| formula | symmetry | method | θ_D from the mean sound velocity [K] |
|---|---|---|---|
| rhombohedral LaScSbTe | R3m, no. 160 | GGA-PBEsol | 248.7 |
| trigonal TlHgRhI6 | P312, no. 149 | GGA-PBEsol | 89.76 |
| tetragonal PtPd2In | P4/mmm, no. 123 | LDA | 281.2 |
| rhombohedral SrAg2Zn | R3m, no. 160 | GGA-PBEsol | 186.7 |
| tetragonal Cs2SCl4Br2 | I4/mmm, no. 139 | HSE | 128.9 |
| rhombohedral MnPtH6 | R-3, no. 148 | GGA-PBEsol | 277.4 |
| monoclinic ScInN2 | C2/m, no. 12 | GGA-PBEsol | 606.8 |
| monoclinic BaCa4O5 | C2/m, no. 12 | rigid-ion Morse (force field) | 474.9 |
| In5PSb4 | R3m | GGA-PBEsol | 204.0 |
| AgZr2Al | P4/mmm | LDA | 343.2 |
| trigonal Sr3STe2 | P-3m1, no. 164 | LDA | 247.6 |
| rhombohedral Pb6CdSTe6 | R3m, no. 160 | GGA-PBEsol | 171.1 |
| rhombohedral MgCd2Hg2S5 | R3m, no. 160 | GGA-PBEsol | 202.3 |
| monoclinic PbBiO2F | P21/m, no. 11 | GGA-PBEsol | 180.8 |
| monoclinic Ca2PbWO6 | C2/m, no. 12 | MACE-MPA-0 (machine-learned potential) | 327.3 |
| monoclinic ZnHg2O3 | Cc, no. 9 | MACE-MPA-0+D3(BJ) (machine-learned potential) | 183.6 |
| orthorhombic In4GaPAs4 | Imm2, no. 44 | GGA-PBEsol | 260.1 |
| CoNi3Cu2In2 | Fmmm | PET-OMat-S (machine-learned potential) | 360.6 |
| KAsTe2 | R3m | GGA-PBEsol | 201.4 |
| tetragonal MoPt2Ag | P4/mmm, no. 123 | GGA-PBEsol | 328.9 |
| Ba2CaTe3 | P-3m1 | GGA-PBEsol | 192.3 |
| BaN6 | Fddd | B3LYP+SOC | 257.4 |
| rhombohedral Sc2SeP | R-3m, no. 166 | HSE | 483.1 |
| tetragonal YPt2Cu | I4/mmm, no. 139 | GGA-PBEsol | 263.2 |